* amorphous phase of InGaZnO4 (3 K/ps quench), In atom (neighbours O at 2.11, 2.12, 2.14, 2.19, 2.23 and 2.52 Å; nearest metal Zn at 3.21 Å; 2.56 Å from the defect) at interstitial H (charge 0; as H on metal; nearest metals Zn at 1.8 Å, Zn at 2.1 Å, In at 2.6 Å, Zn at 2.8 Å and In at 3.1 Å): r²SCAN (remark: a learned potential made the glass; the structure isn't a minimum in HSE06; this form is never the stable one in HSE06) local s spin magnetization inside the PAW sphere -0.003 electrons, np↑ − np↓ within the atomic PAW sphere -0.004 electrons, local d spin magnetization in the PAW sphere -0.001 electrons